| formula | system | theory | remark | thermochemical threshold energy at 0 K [eV] |
|---|---|---|---|---|
| OH⁺ + Ba + 2e⁻ fragmentation channel of gas-phase Ba(OH) under electron ionization | - | r2SCAN-D4//ωB97X-D3(BJ) | not checked against measurements | 17.79 |
| Zr(NH2)⁺ formation from gas-phase ZrCl(NH2) (e⁻ + ZrCl(NH2) → Zr(NH2)⁺ + Cl + 2e⁻) | - | ωB97M-V//ωB97X-D3(BJ) | not checked against measurements; a ground state's spin is unsure | 11.20 |
| gas-phase dissociative electron attachment e⁻ + IrMeCl → IrCl⁻ + CH3 | - | r2SCAN-D4//ωB97X-D3(BJ) | not checked against measurements; a ground state's spin is unsure | 0.68 |
| process e⁻ + GaCl2(NH2) → GaCl2 + NH2⁻ (dissociative attachment, gas phase) | - | CCSD(T)//ωB97X-D3(BJ) | not checked against measurements | 3.06 |
| Cl-loss channel forming CClBr⁻ in DEA to gaseous CCl2Br | - | r2SCAN-D4//ωB97X-D3(BJ) | not checked against measurements | 1.15 |
| ionizing collision of an electron with a free CoOI2 molecule producing CoI2 + O⁺ + 2e | - | B2GP-PLYP-D3(BJ)//ωB97X-D3(BJ) | not checked against measurements; a ground state's spin is unsure | 15.78 |
| ionizing collision of an electron with a free SeO2Br molecule producing SeOBr + O⁺ + 2e | - | CCSD(T)//ωB97X-D3(BJ) | not checked against measurements | 16.01 |
| gas-phase ion-pair formation e⁻ + CoCl2(SMe2) → CoCl(SMe2)⁺ + Cl⁻ + e⁻ | - | r2SCAN-D4//ωB97X-D3(BJ) | not checked against measurements | 7.39 |
| the gas-phase dissociative electron attachment e⁻ + IrCp(CO)(SMe2) → Ir(CO)(SMe2) + Cp⁻ | - | r2SCAN-D4//ωB97X-D3(BJ) | not checked against measurements | 1.82 |
| ionizing collision of an electron with a free Mo(SiH3)F5 molecule producing Mo(SiH3)F4 + F⁺ + 2e | - | PBE0-D3(BJ)//ωB97X-D3(BJ) | not checked against measurements | 20.87 |
| gas-phase electron-impact dissociative ionization TaO(NH2) + e⁻ → NH2⁺ + TaO + 2e⁻ | - | CCSD(T)//ωB97X-D3(BJ) | not checked against measurements | 15.17 |
| gas-phase ion-pair formation e⁻ + Ru(allyl)Cl(CO)3 → RuCl(CO)3⁻ + allyl⁺ + e⁻ | - | B2GP-PLYP-D3(BJ)//ωB97X-D3(BJ) | not checked against measurements | 7.63 |
| gas-phase electron-impact dissociative ionization CF3OO + e⁻ → O2⁺ + CF3 + 2e⁻ | parent molecule: trifluoromethylperoxyl radical | CCSD(T)//ωB97X-D3(BJ) | not checked against measurements | 13.71 |
| electron-impact ion-pair formation from gas-phase WF2Cl2 giving WFCl2⁺ and F⁻ | - | B2GP-PLYP-D3(BJ)//ωB97X-D3(BJ) | not checked against measurements; a ground state's spin is unsure | 9.89 |
| gas-phase ion-pair formation e⁻ + InMe3(NHMe2) → InMe3⁻ + HNMe2⁺ + e⁻ | - | r2SCAN-D4//ωB97X-D3(BJ) | not checked against measurements | 8.40 |
| gas-phase ion-pair formation e⁻ + BMe2(NMe3) → BMe(NMe3)⁺ + CH3⁻ + e⁻ | - | PBE0-D3(BJ)//ωB97X-D3(BJ) | not checked against measurements | 8.96 |
| reaction SiHFClBr(g) + e⁻ → SiHClBr(g) + F⁻(g) | - | ωB97M-V//ωB97X-D3(BJ) | not checked against measurements | 3.26 |
| e + AlBr3(CO) → CO + AlBr3+ + 2e (dissociative ionization, gas phase) | - | CCSD(T)//ωB97X-D3(BJ) | not checked against measurements | 10.99 |
| gas-phase dissociative electron attachment e⁻ + Pd(allyl)(OH) → Pd(OH) + allyl⁻ | - | ωB97M-V//ωB97X-D3(BJ) | not checked against measurements; unsure, as CCSD(T) disagrees | 2.02 |
| gas-phase dissociative ionization e⁻ + SiEtF3 → SiF3 + C2H5⁺ + 2 e⁻ | - | CCSD(T)//ωB97X-D3(BJ) | not checked against measurements | 12.28 |
| the gas-phase ion-pair formation e⁻ + Ir(allyl)(CO)2 → Ir(allyl)(CO)⁻ + CO⁺ + e⁻ | - | PBE0-D3(BJ)//ωB97X-D3(BJ) | not checked against measurements | 15.44 |
| the gas-phase dissociative ionization e⁻ + FSO3H → SO2(OH)⁺ + F + 2 e⁻ | parent molecule: fluorosulfonic acid | PBE0-D3(BJ)//ωB97X-D3(BJ) | not checked against measurements | 14.05 |
| ion-pair production in the gas phase (e + Cu(CO)3 → CO⁺ + Cu(CO)2⁻ + e) | - | r2SCAN-D4//ωB97X-D3(BJ) | not checked against measurements | 13.89 |
| gas-phase dissociative electron attachment e⁻ + GeH3(OSiMe3) → GeH2(OSiMe3) + H⁻ | - | r2SCAN-D4//ωB97X-D3(BJ) | not checked against measurements | 2.71 |